Ag5Zn4Ga intermetallic (P4/mmm)
functional: DFT (r2SCAN)
bulk modulus B0: 102 GPa